First-principles data

With r²SCAN+rVV10, we obtain for MoTeSe [P6$_3$mc, no. 186] a layer-to-layer distance in the crystal of 6.79 angstrom and a shortest interlayer contact of 3.88 angstrom.
With r²SCAN+rVV10, we obtain for AlCrTe$_4$ [P2/m, no. 10] a layer-to-layer distance in the crystal of 6.21 angstrom and a shortest interlayer contact of 3.70 angstrom.